We ran hybrid DFT (HSE06) on AcCoTcO6 (P312) and found that its sizes of the largest moments within atomic spheres (Tc) is 0.57 μB. We ran DFT (r2SCAN) on RhGaAl (I4mm) and found that its energy of formation is -0.69 eV per atom.